Computed values

We ran DFT-r2SCAN on Rh$_4$Y$_3$La (#166) and found that its width of hyperbolic range is 0.00 eV and its mean interband ε2 from 800 to 2500 nm is 34.